DFT results

With PBEsol, we obtain for a (010) film of HfZr3Nb (about 14 Å thick (on the ordered crystal's own axes), with Ta for the outermost Zr) a work function of 4.12 eV.
With HISS, we obtain for a Ca4PtAu(101) slab (P4/mmm) (16.2 Å thin film) a work function of 2.73 eV.
With rev-vdW-DF2, we obtain for a SrPtSb(11-20) slab (P-6m2) (4.5 Å thin film) a work function of 3.82 eV.
With r2SCAN+rVV10, we obtain for an atomically thin sheet of NbW2S3Te3 (Cm) (1 layer thick) (remark: doubtful) a work function of 5.03 eV.
Calculations on a Hf2CSb(11-20) slab (R-3m) (5.1 Å thin film) with PBEsol yield a work function of 4.19 eV.
With LDA, we obtain for the (110) surface of B2 ScZn (Pm-3m) (7.0 Å film) a work function of 3.42 eV.
Calculations on a Cu5Zn6(001) slab (Immm) (11.3 Å thin film) with PBEsol yield a work function of 4.55 eV.
Calculations on an ordered Ta0.2Nb0.8(001) slab (I4/m) (9.8 Å thin film) with PBEsol yield a work function of 3.68 eV.
With r2SCAN, we obtain for a Zn2InSb2(11-20) slab (P-3m1) (4.3 Å thin film) (remark: doubtful) a work function of 4.70 eV.
With HSEsol, we obtain for a CaPtAl(100) slab (Pnma) (7.1 Å thin film) a work function of 4.26 eV.
With r2SCAN, we obtain for a Sr2NiCu(10-10) slab (P63/mmc) (10.8 Å thin film) a work function of 2.94 eV.
Calculations on a LaSnSe(100) slab (P4/nmm) (8.4 Å thin film) with PBEsol yield a work function of 3.99 eV.
With HSE06, we obtain for a slab model of the (10-10) surface of Mg3Ir2PdIn3 (slab thickness of about 13 Å, indexed in the ordered cell, In atoms nearest the surface replaced with Hg) a work function of 4.12 eV.
With r2SCAN-L, we obtain for an AgSn2Se3(010) slab (Immm) (5.7 Å thin film) a work function of 4.74 eV.
Calculations on a Sc3RuPt2(10-10) slab (P-3m1) (11.8 Å thin film) with PBEsol yield a work function of 3.62 eV.
With v2-sregTM, we obtain for the (11-20) surface of HfTa2NbC4 (R3m) (7.9 Å film) a work function of 3.79 eV.
With BEEF-vdW, we obtain for the (010) surface of Mg5Rh6Te (Cmmm) (6.6 Å film) a work function of 4.40 eV.
With r2SCAN, we obtain for a TaNiP(010) slab (Pnma) (7.1 Å thin film) a work function of 4.52 eV.
Calculations on the (10-10) surface of NiCu5 (P-3m1) (6.5 Å film) with r2SCAN+rVV10 yield a work function of 4.59 eV.
With r2SCAN+rVV10, we obtain for a rock-salt CrN(001) slab (6.1 Å thin film) (remark: not the ground state) a work function of 3.97 eV.
With r2SCAN, we obtain for a neutral silicon vacancy defect (next to 2 Si and 2 Te) in a sheet of Si2Te (24-atom host supercell) (remark: doubtful) a work function of 4.18 eV.
With PBEsol, we obtain for a Co7Pt6(10-11) slab (R-3m) (8.1 Å thin film) a work function of 5.07 eV.
With r2SCAN+D3(BJ)-ATM, we obtain for the (11-20) surface of Ta4GaAlC2 (P-6m2) (4.6 Å film) a work function of 3.79 eV.
With GAM, we obtain for a slab model of the (10-11) surface of Fe4Ni (~8 Å thick ({733} of the parent cubic lattice), outermost Fe replaced by Cu) a work function of 4.18 eV.
Calculations on an atomically thin sheet of MoReS3Te (Pm) (2 ML) with HSE06+D3(BJ) (remark: doubtful) yield a work function of 3.82 eV.
With TM, we obtain for a La3P2S(11-20) slab (P-3m1) (4.2 Å thin film) a work function of 2.37 eV.
Calculations on a LaCrAs2(11-20) slab (R-3m) (4.0 Å thin film) with r2SCAN yield a work function of 3.60 eV.
With PBEsol, we obtain for a sheet of TiSe2 a work function of 5.35 eV.
Calculations on the (0001) surface of C40 CrSi2 (P6222) (10.5 Å film) with PBEsol yield a work function of 4.33 eV. As measured, CrSi2 (P6222) has a work function of 3.7 eV.
With rMS-RPBEl, we obtain for a Ca3Mg4(0001) slab (P63/m) (5.4 Å thin film) a work function of 2.96 eV.
Calculations on a Sr2Pd(101) slab (I4/mcm) (10.1 Å thin film) with TASK yield a work function of 2.03 eV.
With HISS, we obtain for a Mg4In3(0001) slab (P63/m) (5.3 Å thin film) a work function of 3.96 eV.